Simulation summary

formula & symmetry & method & result \\
\hline
orthorhombic Mn1 Mo1 O6 Te1 & P21212 & r2SCAN+U+rVV10 and HSE06 & 11 component of the elastic stiffness tensor in Voigt notation 154 GPa; 12 component of the elastic stiffness tensor in Voigt notation 75.6 GPa; 13 component of the elastic stiffness tensor in Voigt notation 37.2 GPa; 22 component of the elastic stiffness tensor in Voigt notation 148 GPa; 23 component of the elastic stiffness tensor in Voigt notation 20.2 GPa; 33 component of the elastic stiffness tensor in Voigt notation 87.0 GPa \\
orthorhombic Be1 Ge1 N2 & Pna21 & r²SCAN & 44 component of the elastic stiffness tensor in Voigt notation 138 GPa; 55 component of the elastic stiffness tensor in Voigt notation 133 GPa; 66 component of the elastic stiffness tensor in Voigt notation 161 GPa \\
orthorhombic F6 K1 Na1 Sn1 & Pna21 & r²SCAN & 11 component of the elastic stiffness tensor in Voigt notation 40.7 GPa; 12 component of the elastic stiffness tensor in Voigt notation 26.8 GPa; 13 component of the elastic stiffness tensor in Voigt notation 10.9 GPa; 22 component of the elastic stiffness tensor in Voigt notation 51.2 GPa; 23 component of the elastic stiffness tensor in Voigt notation 21.9 GPa; 33 component of the elastic stiffness tensor in Voigt notation 63.4 GPa \\
tetragonal Ag1 B1 O4 Si1 & I-4 & r²SCAN & 11 component of the elastic stiffness tensor in Voigt notation 233 GPa; 12 component of the elastic stiffness tensor in Voigt notation 68.8 GPa; 13 component of the elastic stiffness tensor in Voigt notation 106 GPa; 33 component of the elastic stiffness tensor in Voigt notation 199 GPa; 44 component of the elastic stiffness tensor in Voigt notation 49.3 GPa; 66 component of the elastic stiffness tensor in Voigt notation 63.0 GPa \\
BiGeF7 & P21 & r²SCAN & 46 component of the elastic stiffness tensor in Voigt notation 1.1 GPa \\
tetragonal Cd2 Hg2 Te5 Zn1 & I-4m2 & r2SCAN+rVV10 and r2SCAN & 11 component of the elastic stiffness tensor in Voigt notation 68.8 GPa; 12 component of the elastic stiffness tensor in Voigt notation 25.9 GPa; 13 component of the elastic stiffness tensor in Voigt notation 39.0 GPa; 33 component of the elastic stiffness tensor in Voigt notation 57.5 GPa; 44 component of the elastic stiffness tensor in Voigt notation 20.9 GPa; 66 component of the elastic stiffness tensor in Voigt notation 8.9 GPa \\
hexagonal Gd1 O19 Ta7 & P-6c2 & r2SCAN and HSE06 & 11 component of the elastic stiffness tensor in Voigt notation 273 GPa; 12 component of the elastic stiffness tensor in Voigt notation 238 GPa; 13 component of the elastic stiffness tensor in Voigt notation 101 GPa; 33 component of the elastic stiffness tensor in Voigt notation 401 GPa; 44 component of the elastic stiffness tensor in Voigt notation 78.5 GPa \\
monoclinic Ca2 Mn1 O7 V1 & Cm & r2SCAN+U and HSE06 & 46 component of the elastic stiffness tensor in Voigt notation 18.5 GPa \\
Y2ScInS6 & R3 & r²SCAN & 11 component of the elastic stiffness tensor in Voigt notation 120 GPa; 12 component of the elastic stiffness tensor in Voigt notation 69.5 GPa; 13 component of the elastic stiffness tensor in Voigt notation 55.7 GPa; 33 component of the elastic stiffness tensor in Voigt notation 103 GPa; 44 component of the elastic stiffness tensor in Voigt notation 27.6 GPa; 14 component of the elastic stiffness tensor in Voigt notation 0.6 GPa \\
Zr2TiSnO8 & P2 & r²SCAN & 46 component of the elastic stiffness tensor in Voigt notation -2.8 GPa \\
monoclinic ordered Mg0.5Cd0.5Se & Cm & r2SCAN+rVV10 and r2SCAN & 11 component of the elastic stiffness tensor in Voigt notation 75.0 GPa; 12 component of the elastic stiffness tensor in Voigt notation 39.7 GPa; 13 component of the elastic stiffness tensor in Voigt notation 42.1 GPa; 22 component of the elastic stiffness tensor in Voigt notation 73.9 GPa; 23 component of the elastic stiffness tensor in Voigt notation 43.3 GPa; 33 component of the elastic stiffness tensor in Voigt notation 70.5 GPa \\
tetragonal Cu4 Hf1 Se4 & I-42m & r²SCAN & 11 component of the elastic stiffness tensor in Voigt notation 103 GPa; 12 component of the elastic stiffness tensor in Voigt notation 43.7 GPa; 13 component of the elastic stiffness tensor in Voigt notation 51.3 GPa; 33 component of the elastic stiffness tensor in Voigt notation 100 GPa; 44 component of the elastic stiffness tensor in Voigt notation 32.9 GPa; 66 component of the elastic stiffness tensor in Voigt notation 40.3 GPa \\
monoclinic As2 Ba1 & Pc & r2SCAN+rVV10 and r2SCAN & 46 component of the elastic stiffness tensor in Voigt notation 2.8 GPa \\
chalcopyrite zinc silicon arsenide & - & r²SCAN & 11 component of the elastic stiffness tensor in Voigt notation 123 GPa; 12 component of the elastic stiffness tensor in Voigt notation 52.4 GPa; 13 component of the elastic stiffness tensor in Voigt notation 56.3 GPa; 33 component of the elastic stiffness tensor in Voigt notation 120 GPa; 44 component of the elastic stiffness tensor in Voigt notation 63.6 GPa; 66 component of the elastic stiffness tensor in Voigt notation 60.9 GPa \\
LN-type zinc metastannate & - & r²SCAN & 11 component of the elastic stiffness tensor in Voigt notation 335 GPa; 12 component of the elastic stiffness tensor in Voigt notation 157 GPa; 13 component of the elastic stiffness tensor in Voigt notation 129 GPa; 33 component of the elastic stiffness tensor in Voigt notation 272 GPa; 44 component of the elastic stiffness tensor in Voigt notation 78.7 GPa; 14 component of the elastic stiffness tensor in Voigt notation 0.9 GPa \\
monoclinic Ca3 Mo2 O7 & Cc & r2SCAN+U and HSE06 & 11 component of the elastic stiffness tensor in Voigt notation 260 GPa; 12 component of the elastic stiffness tensor in Voigt notation 102 GPa; 13 component of the elastic stiffness tensor in Voigt notation 103 GPa; 22 component of the elastic stiffness tensor in Voigt notation 214 GPa; 23 component of the elastic stiffness tensor in Voigt notation 141 GPa; 33 component of the elastic stiffness tensor in Voigt notation 237 GPa \\